Formula	Symmetry	System	Functional	Result
ordered Mg$_{0.5}$Cd$_{0.5}$Se	P$\bar{4}$m2, no. 115	substitutional P on the Se site (PSe), substitution level 1/16	PBEsol	substitutional energy 2.55 eV
CsPbBiCl$_6$	P312, no. 149	neutral native Cs interstitial (Cs$_{i}$), calculated in a cell of 27 atoms	r2SCAN	net spin magnetic moment per cell 1 Bohr magnetons; highest spin magnetic moment among all atomic sites 0.116 Bohr magnetons
(100) Ag$_2$Sn surface	I4/mmm, no. 139	9.1-Å-thick slab	vdW-DF-cx	work function Φ 4.23 eV
K$_4$H$_4$Se$_2$Mo$_5$O$_{23}$	C2, no. 5	substitutional F on the O site (FO) (site 1 of 24), substitution level 1/46	PBEsol	lattice parameter a 19.51 Å; unit cell dimension b 10.18 Å; unit-cell edge length c 11.78 Å; average nearest-neighbor distance at the 2-coordinate dopant site 1.453 Å; ΔV/V (per-atom volumes) -0.234 %